sample 2 of the Si/amorphous Ti0.33Si0.67 junction with Si replaced by Se at site 1 of the film (neighbour shell of 2 Ti and 3 Si) by r2SCAN (VASP, relaxed) => bulk-to-site segregation energy -1.96 eV, change in electron barrier height (ΔΦB,n) 0.0271 eV, dopant-induced volume change -3.07 Å³
Ga_Ge at the a-Ti0.50(Si,Ge)0.50/Si0.5Ge0.5 contact (plane 4, site 3, 2 Ge + 2 Si neighbours, sample 1) by r2SCAN (VASP, relaxed) => bulk-to-site segregation energy -0.263 eV, change in electron barrier height (ΔΦB,n) 0.799 eV, dopant-induced volume change -0.392 Å³
P for Si in plane 5 (site 3, with 1 Ge and 3 Si as neighbours) at a contact of amorphous Ti0.50(Si,Ge)0.50 on Si0.5Ge0.5, wide sample 3 by r2SCAN (VASP, unrelaxed) => bulk-to-site segregation energy -0.691 eV, change in electron barrier height (ΔΦB,n) -0.419 eV
a-Ti0.50Ge0.50/Ge interface model 2 with As_Ge in plane 3 (site 1, 4 Ge in the first shell) by PET-MAD (a learned potential, unrelaxed) => bulk-to-site segregation energy -0.202 eV